(101)-oriented alpha-cristobalite SiO2 with 4.9 Q3 Si-OH surface sites per nm², band of the symmetric Hf-N stretch of N bonded to two C and Hf (mixed with the rock of CH3 bonded to N; symmetric N-C stretch of CH3 bonded to N; one mode per cell) at the reacting site after the step La-O-H* + Hf(NMe2)4 → La-O-Hf(NMe2)3* + HNMe2 (earlier: LaCp3 binds at O-H and loses Cp as CpH, then H2O replaces the grafted group's Cp with OH, releasing CpH (twice)), 1.6 nm² surface cell; r2SCAN+rVV10 (remark: not checked against measurements; other bonds also changed, which the equation doesn't show; the product may have lower forms); infrared intensity (per cell, field normal to the surface) 0.0 km/mol